Computed values

DFT-HSE06 gives Rb2SnH6 [P-3m1] a mean atomic volume of 16.4 A^3/atom.